We ran r²SCAN+rVV10 on a hexagonal NdCsS2(10-12) slab [P63/mmc] and found that its surface energy is 0.6 J/m². When monoclinic Sc5SiTe5 [C2/m] is calculated with r²SCAN, the formation energy is -1.3 eV per atom. We ran r²SCAN on NaNi4As3 [P4/mmm] and found that its shear modulus is 39 GPa and its Young's modulus is 103 GPa. When an orthorhombic MoV2Ti(013) slab [Immm] is calculated with r²SCAN, the surface energy is 2.4 J/m².